Calculated properties

Task: estimate the r2SCAN result for the (010) surface of LaAu (Cmcm) (11.4 Å film) (remark: doubtful: it includes the strain energy of another functional's geometry).
Answer: E_surf 0.77 J m⁻²